Simulation summary

r²SCAN gives cubic Ca3PN (space group Pm-3m, No. 221) a net magnetic moment μ of 0.00 Bohr magnetons per atom.